Calculations on the reaction Ga* + F* + CH3OH(g) → Ga(OCH3)* + HF(g) at a top Ga atom (originally bonded to 3 N and 3 F) on GaN(0001) with 75 % F coverage relative to top-layer Ga (1.40 nm^2 surface supercell) with RPBE//r²SCAN+rVV10 (remark: not checked against measurements; the polar slab has an unscreened field) yield a reaction energy of the ligand uptake step of -0.14 eV.
With r²SCAN+rVV10, we obtain for the reaction Ti* + F* + HI(g) → TiI* + HF(g) at a top Ti atom (originally bonded to 4 O and 2 F) on (101) facet of anatase TiO2, fluorinated with 10.3 F per nm² (1.16 nm^2 surface supercell) (remark: not checked against measurements) a reaction energy of the ligand uptake step of 0.20 eV.
Calculations on the reaction Hf* + TMEDA(g) → Hf(TMEDA)* (TMEDA = tetramethylethylenediamine) at a top Hf atom (originally bonded to 6 F) on amorphous HfOF2 (1.39 nm² cell) with r²SCAN+rVV10 (remark: not checked against measurements; one site of one small amorphous model) yield a reaction energy of the ligand uptake step of -2.20 eV.
With RPBE//r²SCAN+rVV10, we obtain for the reaction YI* + F* + SiI4(g) → YI2* + SiFI3(g) at a top Y atom (originally bonded to 3 O and 3 F) on F-terminated bixbyite Y2O3(111) (3.1 F nm⁻²) (1.94 nm^2 surface supercell) (remark: not checked against measurements; a state may be metastable) a reaction energy of the ligand uptake step of 0.09 eV.
With HSE06-D3(BJ)//r²SCAN+rVV10, we obtain for the reaction Zr* + F* + CH3OH(g) → Zr(OCH3)* + HF(g) at a top Zr atom (originally bonded to 6 F) on amorphous ZrF4 (1.39 nm^2 surface supercell) (remark: not checked against measurements; one site of one small amorphous model) a reaction energy of the ligand uptake step of -0.02 eV.
With r²SCAN+rVV10, we obtain for the reaction Mn* + Cl* + CH3COOH(g) → Mn(CH3COO)* + HCl(g) at a top Mn atom (originally bonded to 5 Cl) on (10-14) MnCl2 surface (1.58 nm^2 surface supercell) (remark: not checked against measurements) a reaction energy of the ligand uptake step of 0.03 eV.
Calculations on the reaction Hf* + F* + H2O(g) → Hf(OH)* + HF(g) at a top Hf atom (originally bonded to 6 F) on (100) HfF4 surface (1.52 nm^2 surface supercell) with RPBE//r²SCAN+rVV10 (remark: not checked against measurements) yield a reaction energy of the ligand uptake step of 0.27 eV.
With rev-vdW-DF2//r²SCAN+rVV10, we obtain for the reaction Fe* + NH3(g) → Fe(NH3)* at a top Fe atom (originally bonded to 5 Cl) on (10-14) FeCl2 surface (1.50 nm^2 surface supercell) (remark: not checked against measurements; its electronic state is in doubt) a reaction energy of the ligand uptake step of -0.95 eV.